According to r2SCAN+rVV10 on rescaled rev-vdW-DF2 geometries, a single S-for-Ti substitution 1.0 Å deep in the Si-terminated C49-TiSi2(021) slab (a shortest, c intermediate, b longest axis, S relaxes off-site) (remark: the same calculation in rev-vdW-DF2 missed its lab check on pure metals; the real surface would probably be partly covered by its own adatoms; metastable, as the impurity lies lower away from the site; reference state: metastable, as a structure with a displaced host atom lies lower) has a solute segregation energy (zero at the corresponding site 4.5 Å deep, negative where this site is more stable) of -2.07 eV.

According to HSE06-D3(BJ)//r2SCAN+rVV10, the reaction SiH2* → SiH* + H* (decomposition of an adsorbed fragment; the group's H moves to a surface Ge atom that is bonded to its site) bridging neighbouring atoms of two dimers in one row (Ge and Ge) on otherwise clean Ge(001) surface in its 2×1 reconstruction under −3.0% in-plane strain (2.41 nm² supercell) (remark: not checked against measurements) has a reaction energy to the product, at the best site found of -0.16 eV.

According to r2SCAN+rVV10, wurtzite GaN with Be on 25% of the cation sites and Ge on 25% of the cation sites (stress-free, one quasi-random Ga24Be12Ge12N48 cell) has an effective coordination number of Ga of 3.9, a mean bond length around Ga of 1.929 Å, an effective coordination number of Be of 3.8, a mean bond length around Be of 1.794 Å, an effective coordination number of Ge of 3.9 and a mean bond length around Ge of 1.867 Å.

According to ωB97M-V/SMD//B3LYP-D4, neutral Si–Ge bond hydrolysis in Si(OH)3–Ge(SiH3)3 (SiGe cluster model) in water (pure water, 3 explicit water molecules added, via the associative pathway) (remark: this method missed its lab check) has an electronic energy of the pre-reaction complex with respect to the separated reactants of -52.5 kJ mol⁻¹, a TS1 electronic energy relative to the free reactants (Si-O bond forms) of -5.2 kJ mol⁻¹, an Eel(INT1, adduct) − Eel(separated reactants) of -8.2 kJ mol⁻¹, a relative electronic energy of transition state 2 (Si-Ge scission and H transfer, separated reactants as zero) of 7.0 kJ mol⁻¹, an Eel(INT2, bond cleaved, new group on the center) − Eel(separated reactants) of -29.2 kJ mol⁻¹ and an electronic energy of the third saddle point (H transfer) relative to the separated-reactant limit of -12.7 kJ mol⁻¹.

At the r2SCAN meta-GGA level, a free-standing 0.46 nm diameter [100] nanowire of Nb (Im-3m) (3 atoms per repeat, 300 K, current along the wire) (remark: not checked against measurements; magnetic here, unlike the bulk, perhaps spuriously; functionals differ widely on its moments; another spin state competes) shows a Sharvin conductance of 2.45 G₀, a ballistic electrical conductance divided by cross-section area of 1.15 ×10¹⁵ S/m², a (G_bal/A)/(G_bal/A)_bulk of 0.600, a conductivity ratio σ/σ_bulk assuming equal, constant relaxation times of 0.624 and a fraction of the ballistic conductance carried by the more conductive spin channel of 61 %.

At the r2SCAN meta-GGA level, an In atom (bonded to 5 O; to 6 O without the defect; 2.61 Å from the defect) at an O vacancy (charge +2; the missing O was bonded to 3 In and 1 Zn; nearest metals In at 2.3 Å, In at 2.3 Å, In at 2.6 Å, Zn at 2.7 Å and In at 3.3 Å) in amorphous In-Zn oxide (In:Zn = 2:1) (remark: such values missed their lab check, which had only other elements; a learned potential made the glass; includes a lasting rearrangement of the glass) shows a C_Q(¹¹⁵In) of 290 MHz and an asymmetry parameter of the nuclear quadrupole interaction of 0.51.

At the rev-vdW-DF2//r2SCAN+rVV10 level, the ligand transfer F* + HCOOH → HCOO* + HF, which hands HCOO to a top Al atom (originally bonded to 2 O and 2 F) on fluorinated (0001)-oriented alpha-phase Al2O3, fluorine areal density 10.2×10¹⁴ cm⁻² (1.37 nm² supercell) (remark: not checked against measurements; the starting site has a lower form) shows an adsorption energy of the unreacted molecule (negative = exothermic) of -1.50 eV, an energy change of reaction, separated reactants to products after desorption of -0.22 eV, an energy of the adsorbed product state with respect to the separated reactants of -1.06 eV and an energy of the desorbed gaseous product relative to its adsorbed state of 0.84 eV.

At the ωB97X-V level, the transition state of the gas-phase ligand exchange Ru(acac)2(CO)2 + BH3 → RuH(acac)(CO)2 + BH2OC(CH3)(CHC(CH3)(O)) (singlet path, step 1 of 2; acac: acetylacetonate) shows an absolute value of the imaginary frequency of 227 cm-1 and a Hirshfeld partial charge summed over the first reactant's atoms of 0.37 e.